## α-cristobalite SiO₂(101) with single silanols (one OH per surface Si) at 4.9 per nm², reaction O-Sb(OEt)2* + Sb(SiMe3)3 → O-Sb(OEt)(Sb(SiMe3)2)* + SiMe3(OEt) (ligand swap with a co-reactant; following O-H* + Sb(OEt)3 → O-Sb(OEt)2* + EtOH; the grafted Sb is bonded to one O of the surface), slab model with a 1.63 nm² lateral cell
ωB97M-V//r2SCAN+rVV10 results
remark: not checked against measurements; includes a rearrangement after desorption
desorption energy of the gaseous product: -0.26 eV

## β-Si₃N₄(0001) with 6.0 × 10¹⁴ Si-H and 6.0 × 10¹⁴ NH cm⁻², etch step (*N)2(*NH)SiH + HF(g) + NH3(g) → (*N)(*NH)SiHF + *NH + NH3(g) (HF breaking the Si-N back bond (to *N), with NH3 as the proton's relay), simulation box with 1.50 nm² in-plane area
HSE06-D3(BJ)//r2SCAN+rVV10 with a CCSD(T) cluster correction results
remark: not checked against measurements; a better way to the gas may need less
desorption energy of the gaseous product: 0.30 eV